Calculated properties

The reaction Si-CH3 + HF → Si-F + CH4 of one molecule with one Si-CH3 bond in hydrogenated amorphous silicon carbide (a-SiC:H, 42 at.% H, Si₄₀C₄₄H₆₀ cell) (at one 1.88 Å bond picked as typical, with the attacked Si bonded to 4 C, and the leaving C to 3 H and 1 Si at angles of 106°, 108° and 120° to the bond, before the molecule comes) was studied in r²SCAN+rVV10 (remark: the glass is a bond-switching model), where its net atomic charge on the attacked Si (Bader) equals 2.78 e and its leaving C Bader charge equals -0.73 e.
Within HISS, S on C's site in 4H-SiC (P63mc) (on the hexagonal site of C, net spin 1 μB at charge +1 and 0 μB at charge 0) (remark: from an extrapolated curve; such barriers missed their lab check, and real ones can be far lower) is found to have a classical barrier to electron trapping by the defect in charge state +1, from configuration-coordinate curves of 0.00 eV.
Within LAK on r²SCAN geometries, an O atom (bonded to 1 In and 2 Ga at 1.84 to 2.14 Å) in amorphous InGaZnO₄ cooled from the melt at 270 K/ps (quenched structure 2, no defects) (remark: such values missed their lab check; a learned potential made the glass) is found to have a C_Q(¹⁷O) of 4.54 MHz.
A Si atom (bonded to N and 3 C) of intact adsorbed trimethyl(pyrrolidino)silane on clean Ru(0001) (adsorption density 0.99 nm⁻²) was studied in RPBE ΔSCF on r²SCAN+rVV10 geometries (remark: its lab check passed, but had no case like this; the hole is probably overscreened in this small cell), where its Si 2p3/2 core-level binding energy (CLBE, Fermi-level reference, aligned to one measured peak) equals 101.05 eV.
Within PBEsol + Boltzmann transport with a constant mean free path, cubic Ga₂Ni₆Y₃ (Im3̄m) (DFT-r2SCAN optimised crystal structure) (remark: not checked against measurements) is found to have an orbital magnetoresistance with the field perpendicular to the current (three-axis average, field × mean free path = 100 T nm) of 4.8 %, an orbital magnetoresistance with the field perpendicular to the current (three-axis average, field × mean free path = 1000 T nm) of 97 %, a relative resistivity change from orbital motion in a longitudinal magnetic field, averaged over three axes at Bℓ = 100 T nm of 2.6 % and a relative resistivity change from orbital motion in a longitudinal magnetic field, averaged over three axes at Bℓ = 1000 T nm of 29 %.
Within HISS, interstitial C near the interface of SiO2 on 4H-SiC(1-100) (1.1 Å into the amorphous SiO2 from interface 1, bonded to 1 C + 1 O at charge +2, bonded to 1 O + 2 Si at charge -2, Fermi level at the VBM of 4H-SiC, against graphite) (remark: one site in one model; includes a wider rearrangement of the stack; the defect moves or rebonds away from this site; not checked against measurements) is found to have a defect formation energy in charge state +2 of 0.88 eV and a defect formation energy in charge state -2 of 10.95 eV.
Within r²SCAN+rVV10 on rescaled rev-vdW-DF2 geometries, a single S dopant replacing a host atom 1.2 Å under the Rh(110) surface (optimized geometry has S off its nominal site) (remark: the same calculation in rev-vdW-DF2 missed its lab check on pure metals) is found to have an energy to replace one rhodium atom with sulfur, using gaseous H₂S minus H₂ as the source and solid rhodium as the sink of -1.60 eV and a ΔE_seg (this site minus the equivalent site at 5.2 Å depth) of -2.53 eV.
The reaction Cl* + H* → HCl(g) (recombinative desorption) at the two atoms of one dimer (Si-Cl and Si-H) on otherwise clean Si(001)-(2×1) with one subsurface Ge atom directly below the reaction site (lateral cell area of 2.36 nm²) was studied in HSE06-D3(BJ)//r²SCAN+rVV10 (remark: r2SCAN+rVV10 missed its lab check on barriers; a lower path may exist; no saddle was found), where its activation energy equals 2.85 eV and its overall activation energy, largest rise from any state to a later one, with desorption included equals 2.85 eV.
the gas-phase reaction Mg(OH)2 → Mg(OH) + OH was studied in r²SCAN-D4//PBE0-D3(BJ) (remark: not checked against measurements), where its BDE at 298 K equals 433.0 kJ/mol.
Within ωB97M-V//ωB97X-D3(BJ), the ionizing collision of an electron with a free SnF₂(NH₂) molecule producing SnF(NH₂) + F⁺ + 2e (remark: not checked against measurements) is found to have an E_th (thermochemical, 0 K) of 20.34 eV.
wz-Al₀.₇₅Sc₀.₂₅N with a cation-site La concentration of 16.7% ((0001) film, -3% biaxial strain, Al₂₈Sc₁₂La₈N₄₈ SQS cell, homogeneous polarization switching via the h-BN-like structure) was studied in PBEsol (remark: not checked against measurements), where its barrier height for polarization switching equals 390.6 meV per formula unit, its energy of the switched state relative to the initial state, with the dopant sites unchanged equals -4.8 meV per formula unit and its P_sp (half the switching charge along c) equals 119.3 μC/cm².
Within ωB97M-V//ωB97X-D3(BJ), the gas-phase ion-pair formation e⁻ + SnH2(OH) → SnH2⁺ (as loosely held pieces) + OH⁻ + e⁻ (remark: not checked against measurements) is found to have an E_th (thermochemical, 0 K) of 8.73 eV.